| Formula | Symmetry | Method | Result |
|---|---|---|---|
| Zn2PdNi | Fm-3m | r²SCAN | ΔEf -0.4 eV per atom |
| CuPd3S | P21 | r²SCAN | reflectivity at 450 nm 53 %; reflectivity at 550 nm 59 %; reflectivity at 633 nm 61 %; reflectivity at 650 nm 61 % |
| RbH2I3O9 | P1 | r²SCAN | Pugh ratio (K/G) 1.78; P-wave velocity VP 3.02 km s⁻¹; transverse wave speed cT 1.71 km s⁻¹; average speed of sound 1.90 km s⁻¹; Debye temperature TD 229 K; κph,min 0.59 W/(m·K) |
| Mn3O5F | C2/m | r2SCAN+U | mean net atomic charge of Mn from Bader analysis 2.01 e; mean net atomic charge of O from Bader analysis -1.06 e; mean net atomic charge of F from Bader analysis -0.74 e |
| MnCr2GeN | I4/mcm | r²SCAN | plasma frequency ωp 3.92 eV; rms band velocity at the Fermi level 3.64 ×10⁵ m/s; ρλ 12.6 ×10⁻¹⁶ Ω m²; min. plasma freq. 3.43 eV; max. plasma freq. 4.74 eV; best-axis ρλ 9.25 ×10⁻¹⁶ Ω m² |
| InRhSc | Pnma | r²SCAN | ΔEf -0.8 eV per atom |
| Be4IrCr | F-43m | r²SCAN | plasma frequency ωp 3.84 eV; rms band velocity at the Fermi level 6.00 ×10⁵ m/s; ρλ 20.7 ×10⁻¹⁶ Ω m²; current spin polarization 100 % |
| ZnVNb6 | I4/mmm | r²SCAN | n(Nb 4d) per atom summed over filled states 4.3; occupied Nb 4d band center relative to the Fermi level -1.84 eV; n(V 3d) per atom summed over filled states 3.8; occupied V 3d band center relative to the Fermi level -1.41 eV; n(Zn 3d) per atom summed over filled states 9.9; occupied Zn 3d band center relative to the Fermi level -7.22 eV |